Zn2CuY2 (No. 12); r²SCAN; formation energy -0.3 eV/atom